Computed values

1. Cd$_2$CuV (space group P4/mmm, no. 123): DFT-PBEsol (remark: not the ground state) density 8.566 g/cm³, mean distance to the nearest neighbour 2.844 Å, lattice constant a 4.068 Å, lattice constant c 3.975 Å, mean distance from the Cd site to its 12 nearest neighbours 2.855 Å
2. FeIrScB$_2$ (space group I-4m2, no. 119): BLYP theoretical band gap 0.0 eV
3. Pd$_8$Hf (space group I4/mmm, no. 139): MS-B86bl formation energy -0.5 eV/atom
4. NbZr$_2$B$_4$ (space group Immm, no. 71): DFT (LDA) volume 11 Å³/atom
5. Nb8Mn (space group I4/mmm): MACE-MPA-0 (machine-learned potential) bulk modulus 179 GPa
6. C$_4$H$_3$BrN$_2$ (space group P2$_1$/c, no. 14), at a pressure of 2 GPa: DFT (LDA) mean electron effective mass 3.28 m_e
7. SnAgPd$_2$ (space group P4/mmm, no. 123): MACE-MPA-0 (machine-learned potential) shear modulus (Hill average) 33.39 GPa, Young's modulus (Hill average) 91.03 GPa, elastic constant C11 150.0 GPa, elastic constant C12 77.30 GPa, elastic constant C13 101.8 GPa, elastic constant C33 136.6 GPa
8. TiMoS2Te2 (space group P-6m2), +2.25% biaxial strain in the (0001) plane: DFT (LDA) spin polarisation near the Fermi level 30.23 %